compound	space group	system	method	remark	result	lab value
Ni2CuSn	P3m1	-1.5% biaxial strain in the (0001) plane	PBE	-	DOS near EF (about ±0.4 eV) 0.580 states/eV per atom; strain energy per atom 5.666 meV/atom; mean biaxial stress (tension positive) -4.599 GPa	-
tetragonal Fe2PtPd	P4/mmm	ferromagnetic	PBEsol	-	DOS near EF (about ±0.4 eV) 0.762 states/eV per atom; spin polarization near EF -51.23 %; highest spin moment of any atom 2.980 Bohr magnetons	-
hexagonal LiHgC12	P6/mmm	-	GFN1-xTB (tight binding)	-	DOS near EF (about ±0.4 eV) 0.105 states/eV per atom; Voigt–Reuss–Hill shear modulus 63.58 GPa; Hill-averaged Young's modulus 159.3 GPa; C11 653.1 GPa; C12 180.2 GPa; C13 1.78 GPa	-
L10 MnPd	P4/mmm	strained +1.5% in shear between [100] and [001]	SCAN	-	DOS near EF (about ±0.4 eV) 0.338 states/eV per atom; highest spin moment of any atom 4.123 Bohr magnetons	unstrained MnPd (CuAuI type, P4/mmm): ordered moment 4.4 μB (for Mn, 298 K, neutron diffraction)
hexagonal Sn3As4	P6_3/m	-	LDA	-	DOS near EF (about ±0.4 eV) 0.284 states/eV per atom	-
orthorhombic TaVO4	Pmmm	-	SCAN	-	DOS near EF (about ±0.4 eV) 0.298 states/eV per atom; spin polarization near EF 72.00 %; highest spin moment of any atom 1.814 Bohr magnetons	-
Co3Ni3Sn4TeS3	Cm	-0.8% uniaxial strain along [010]	PBE	-	DOS near EF (about ±0.4 eV) 0.651 states/eV per atom; strain energy per atom 0.335 meV/atom; applied uniaxial stress (σ > 0 for tension) -0.814 GPa	-
monoclinic Ge9Si2C5	Pm	4 GPa	PBEsol	-	DOS near EF (about ±0.4 eV) 0.255 states/eV per atom	-
trigonal NbMoS4	P-3m1	+0.8% (0001) biaxial strain	r2SCAN+rVV10	doubtful: the average over energy may be far from the value at the Fermi level itself, and can even change the other way	DOS near EF (about ±0.4 eV) 0.342 states/eV per atom	-
monoclinic TiIrO4	P2_1/c	-	PBEsol+U	-	DOS near EF (about ±0.4 eV) 0.374 states/eV per atom	-
Ta5NbN6	Cm	+0.5% biaxial strain in the (010) plane	PBE	-	DOS near EF (about ±0.4 eV) 0.118 states/eV per atom; strain energy per atom 1.084 meV/atom; mean biaxial stress (tension positive) 3.244 GPa	-
tetragonal MnCoPt	I4mm	+1.5% equibiaxial strain in (100), other strain components zero	PBEsol	-	DOS near EF (about ±0.4 eV) 1.193 states/eV per atom; highest spin moment of any atom 3.017 Bohr magnetons; mean biaxial stress (tension positive) 5.147 GPa	-